crystal	system	theory	remark	result
vapor-phase ligand metathesis of MoOF4 with Al(C2H5)3 giving MoO(C2H5)F3 and Al(C2H5)2F	-	PBE0-D3(BJ)//ωB97X-D3(BJ)	not checked against measurements	298 K reaction enthalpy -96.0 kJ mol⁻¹
silicon-I	complex of germanium on a lattice site and carbon at an interstitial site, net spin 0 μB at charge 0 and 1 μB at charge -1	DD-r2SCAN	such values missed their lab check	relaxation energy in charge state 0, from the equilibrium geometry of charge state -1 0.18 eV; Huang-Rhys parameter for charge state 0, from the relaxed geometry of charge state -1 8.3; ħΩ (charge 0, 0/-1 configuration coordinate) 22 meV; relaxation energy in charge state -1, from the equilibrium geometry of charge state 0 0.07 eV; Huang-Rhys parameter for charge state -1, from the relaxed geometry of charge state 0 3.4; ħΩ (charge -1, 0/-1 configuration coordinate) 20 meV